Computed values

| formula | symmetry | theory | D(E) averaged from about 0.4 eV below to about 0.4 eV above EF [states/eV per atom] | spin polarization near the Fermi level [%] | largest atomic spin magnetic moment [μB] |
|---|---|---|---|---|---|
| intermetallic MnFe₅PdNi₃ | P4mm | OFR2 | 0.782 | -45.53 | 3.340 |